DFT results

BAs (F-43m) with Si on 6.25% of the As sites (2.3×10²¹ cm⁻³), periodic array of neutral dopants, at the undoped r2SCAN lattice, no spin-orbit coupling; TASK on r²SCAN geometries (remark: not checked against measurements); penetration of the Fermi level into the valence band of the impurity-free host with as many holes in a uniform negative background: 0.667 eV
sapphire (Al₂O₃), Cl-on-O substitution adjacent to a Zr-on-Al substitution, charge +1, spin 1/2, about C1 symmetry, nucleus: O with 3 Al at 1.85 to 2.04 Å and 1 Zr at 2.20 Å, 2.2 Å from the atom with the most spin; r²SCAN on HSE06 geometries (remark: in a test radical the isotropic part was over 25% off the all-electron value); isotropic ¹⁷O hyperfine constant A_iso: -6.57 MHz; anisotropic ¹⁷O hyperfine coupling constant b (A∥ = a + 2b): -3.51 MHz
reaction Ir(cod)(Cp)* + O* → Ir(cod)* + cyclo[CH(O)CHCHCHCH]* on Ir(211), cod: 1,5-cyclooctadiene; rev-vdW-DF2 (remark: this method puts whole depositions too far uphill; an adsorbate's ring lies on the surface, and has nearly left its metal); reaction energy E_rxn, non-interacting separate adsorbates: -1.01 eV
amorphous oxide with a metal composition of In:Ga:Zn = 2:1:3, O atom (bonded to 2 In and 2 Zn; 3.17 Å from the defect) at an O vacancy holding two H (charge 0; as two H on metals; the missing O was bonded to 3 In and 1 Zn; nearest metals In at 2.0 Å, In at 2.1 Å, Zn at 2.5 Å, In at 2.6 Å and Zn at 3.2 Å); LAK on r²SCAN geometries (remark: such values missed their lab check; a learned potential made the glass); ¹⁷O C_Q: -3.17 MHz
Al replacing Ta in the TiN(001) / a-Ta₂O₅ / TiN(001) stack with 5.2 O atoms per nm² in excess, 2.8 Å from the outermost electrode layer at interface 1, site with 1 N + 6 O nearest neighbours, areal density 8.6×10¹³ cm⁻²; HSE06 (remark: one site in one model); Bader electrons gained by the electrode from the defect: -0.71; net atomic charge of Al from Bader analysis: 2.59 e
scandium-doped Hf₀.₅Zr₀.₅O₂ in the polar Pca2_1 phase, Sc on 12.5% of cation sites with compensating V_O on 3.12% of O sites, (111) film, 0% biaxial strain, Hf₁₄Zr₁₄Sc₄O₆₂ SQS cell, homogeneous polarization switching via the tetragonal phase; r²SCAN+rVV10 (remark: this method missed its lab check; real films switch at far lower fields); intrinsic coercive field from the maximum slope of the switching path, forward: 6.0 MV/cm; ideal coercive field from the steepest point of the switching energy profile, backward: 6.2 MV/cm
HfZrO₄ (space group Pc), W-on-Hf substitution adjacent to a vacant Zr site, polar orthorhombic phase, Hf and Zr in alternate (001) planes, charge -1, spin 1/2, about C1 symmetry, nucleus: Zr with 7 O at 2.04 to 2.31 Å, 3.22 Å from the atom with the most spin; DD-PBE0 on HSE06 geometries (remark: this charge is never the stable one); N↑ − N↓ in the atom's Voronoi cell: -0.003 electrons
Pca2₁ Hf₀.₅Zr₀.₅O₂ with Sr on 3.12% and Ta on 6.25% of the cation sites, σ = 0, Zr₁₅Hf₁₄Ta₂SrO₆₄ SQS (one configuration), homogeneous P reversal through P4_2/nmc; r²SCAN+rVV10 (remark: not checked against measurements); polarisation switching barrier: 52.6 meV per formula unit; energy difference between the reversed and initial states at fixed dopant positions: -6.3 meV per formula unit; Ps = ΔP/2 along the c axis: 53.8 μC/cm²
clean Rh(111) single-crystal surface, ordered monolayer of the carboxylic acid C5H10O2 (R-COOH → RCOO* + ½ H2, R = butyl), 5.36 × 10¹⁴ molecules/cm², 1 per cell; r²SCAN+rVV10 on rev-vdW-DF2 geometries (remark: this kind of calculation missed its lab check; such changes were mostly too negative); work-function modification Δϕ due to the coating: -1.68 eV
bulk InP (F-43m) in which Ca substitutes for 6.25% of the In (N_Ca = 1.2×10²¹ cm⁻³), neutral dopants in a periodic supercell, lattice constants fixed at the undoped r2SCAN+rVV10 values, without SOC; r2SCAN (remark: the same calculation in HSE06 missed its lab check); Burstein–Moss shift of the undoped host at the same hole concentration in the rigid-band approximation: 0.519 eV; m_opt (pristine host, rigid-band model, equal hole density): 0.540 m_0; bare plasma energy for the same number of holes in the rigid bands of the undoped host: 1.77 eV
monoclinic (P21/c) Hf0.5Zr0.5O2 with Ce on 12.5% of the cation sites, clamped to the polar phase's (001) plane at +2% biaxial strain, in its own lowest orientation, one quasi-random Hf14Zr14Ce4O64 cell; r²SCAN+rVV10; (σxx + σyy)/2 with z along the plane normal, tensile positive: 0.4 GPa
amorphous oxide with a metal composition of In:Ga:Zn = 2:3:1, O atom (bonded to 1 In, 1 Ga and 1 Zn; 2.92 Å from the defect) at an O vacancy holding one H (charge -1; as H on metal; the missing O was bonded to 1 In, 1 Ga and 2 Zn; nearest metals Zn at 1.8 Å, Zn at 1.9 Å, Ga at 2.1 Å, In at 2.4 Å and In at 3.4 Å); LAK on r²SCAN geometries (remark: such values missed their lab check; a learned potential made the glass; metals trap two of the electrons, and in HSE06 such forms are almost never as stable as charge +1); ¹⁷O C_Q: 4.05 MHz
a single Pb adatom on Si(100)-(2×1), with one H on each dimer atom; HSE06+D3(BJ)//r²SCAN+rVV10 (remark: the same calculation in r2SCAN+rVV10 missed its lab check on metal adatoms); energy of adsorption from the free atom (negative for stable adsorption): -2.116 eV
Si₃N₄-on-silicon system with (001) substrate orientation, interstitial H (charge 0; spin moment 1 μB; 0.3 Å into the Si from the interface; nearest its centre are H at 0.0 Å, N at 1.0 Å and Si at 2.3 Å) in a stack; PBEsol on HSE06 geometries (remark: atoms' shifts narrowly missed their lab check; one small model of the interface; the H stays a proton, with its electrons on the stack's own atoms); defect-induced initial-state N 1s CLS of a single atom at 1.0 Å from the centre of the defect: -0.05 eV; change in Si 2p binding energy on introducing the defect (initial-state model, single atom, lower in value of 2 kinds of site 2.3 Å from the defect centre): -0.40 eV; initial-state contribution to the defect-induced Si 2p binding-energy shift ΔEB of an individual atom 2.3 Å from the defect center (algebraically higher of 2 distinct shifts at that distance): 0.07 eV; defect-induced initial-state N 1s CLS of a single atom at 2.5 Å from the centre of the defect: 0.08 eV; defect-induced initial-state Si 2p CLS of a single atom at 2.8 Å from the centre of the defect: 0.19 eV; defect-induced initial-state N 1s CLS of a single atom at 2.9 Å from the centre of the defect: 0.04 eV
zinc-doped GaAlAs₂ (P-4m2) containing 6.8×10²⁰ cm⁻³ of substitutional Zn_Al (6.25% of that sublattice), ordered alloy, periodically repeated neutral dopants, lattice constants fixed at the undoped r2SCAN values, no SOC; TASK on r²SCAN geometries (remark: not checked against measurements); rigid-band EV − EF of the undoped host at the same hole density: 0.192 eV; density of states at the Fermi energy for a rigid-band model of the pristine host with equal hole density: 5.7e+21 per eV per cm³
CuAu-type InGaAs₂, C-on-As substitution adjacent to a Sn-on-In substitution, In and Ga in alternate (001) planes (the real alloy is mostly random), charge 0, Cs symmetry, local vibrational mode: the 3rd highest of 3, mainly a stretch of In-C; r2SCAN; fraction of the mode's kinetic energy localized on the defect's C atom: 0.96; mode kinetic energy fraction on In at 2.28 Å from the defect's C: 0.02; angle between the c axis and the displacement of the defect C atom: 55 °
uncovered (0001) face of ruthenium, band of the symmetric Ru-C stretch of CH3 bonded to two Ru (one mode per cell) at the reacting site after the step AlMe3 → AlMe2* + Me*, computational cell 1.0 nm² in area; rev-vdW-DF2 (remark: the product may have lower forms); mean length of the bonds involved in the stretch: 2.211 Å
F-covered α-cristobalite SiO₂(101), 4.9 F per nm², ligand transfer F* + ZrCl4 → Cl* + ZrFCl3, which hands Cl to a top Si atom (originally bonded to 3 O and 1 F), periodic surface cell, 1.63 nm² in area; transition-state theory on RPBE//r²SCAN+rVV10 (remark: r2SCAN+rVV10 missed its lab check on barriers; a higher saddle may lie on the way); log10 of the pseudo-first-order rate constant in s⁻¹ per free site, from the gas at 1 Torr and 150 °C: -21.0; log10 of the pseudo-first-order rate constant in s⁻¹ per free site, from the gas at 1 Torr and 250 °C: -16.9; log10 of the pseudo-first-order rate constant in s⁻¹ per free site, from the gas at 1 Torr and 350 °C: -14.2
amorphous Ga-Zn-O with Ga:Zn = 1:1, Ga atom (bonded to 4 O; 3.36 Å from the defect) at interstitial H (charge -1; as H on metal; nearest metals Zn at 1.6 Å, Zn at 1.8 Å, Ga at 3.1 Å, Ga at 3.2 Å and Zn at 3.3 Å); r2SCAN (remark: not checked against measurements; a learned potential made the glass; usually not the lowest form at this charge; without the cell's charged background, about 0.2 eV higher per unit of positive charge; with the core hole its sign may differ); initial-state Ga 1s core-level shift (CLS) from the mean Ga binding energy in the defect-free film: -0.27 eV; initial-state Ga 1s core-level binding energy shift relative to the same atom in the defect-free structure: 0.04 eV
F-terminated amorphous HfO₂ (6.7 F nm⁻²), surface Hf atom (bonded to 6 O, and to F of the adsorbate; 3.8 Å below the adsorbate-free surface's top heavy atom; one of 2 alike) beside reacted NF3 (split into NO (with O from the slab, with no bond to the surface) and 3 × F (on Hf)), adsorbed at an areal density of 0.84/nm²; HSE06 ΔSCF on r²SCAN+rVV10 geometries (remark: its lab check passed, but had no case like this; one small patch, and a learned potential made the glass; the surface is metastable, as it has a lower form; other products may be lower; less sure for a transition metal in a compound); Hf 4f7/2 CLS relative to the substrate component: 0.60 eV
short-circuited Mo(110)/ZrO₂(001)/Mo(110) capacitor with a polar Pca2_1 film, 8 cation planes thick, bcc Mo strained to fit the film, abrupt single-domain model, polarization counted from cubic fluorite, with 1 O removed for each outermost cation at its top interface, polarized toward the top interface; r²SCAN+rVV10 (remark: not checked against measurements; an energy is sensitive to the k-mesh; includes any change in the interface's reconstruction); uncorrected oxygen removal energy at the stoichiometric interface with respect to O₂ at 0 K: 4.78 eV per O removed
Ta (space group P42/mnm), interstitial S, most stable site, S next to 7 Ta, S taken from S2 gas; r2SCAN (remark: not checked against measurements); energy of solution ΔE_sol (ZPE not included): -1.23 eV; zero-point-corrected energy of solution ΔE_sol: -1.18 eV
AlSb (space group F-43m), Ge on Al's site at the Sb core of the 30° Shockley partial, Burgers vector 1/6⟨112⟩, line along ⟨110⟩, glide plane (111), core structure: glide set, with its core atoms paired along the line, one defect per 17.5 Å of line; r2SCAN; shortest interatomic distance from Ge in the bulk crystal (charge state +1): 2.68 Å; Löwdin partial charge of Ge in the bulk for the +1 charge state: -0.04 e
wurtzite AlN, Ga-on-Al substitution adjacent to a Mg-on-Al substitution, charge 0, spin 1/2, about Cs symmetry, nucleus: Ga with 4 N at 1.92 to 1.96 Å, part of the defect, 1.96 Å from the atom with the most spin; r²SCAN on HSE06 geometries (remark: the isotropic part lacks core polarization; in a test radical the isotropic part was over 25% off the all-electron value); isotropic hyperfine parameter a(⁶⁹Ga): -89.7 MHz; axial hyperfine coupling constant b of ⁶⁹Ga (with A∥ = a + 2b): 2.91 MHz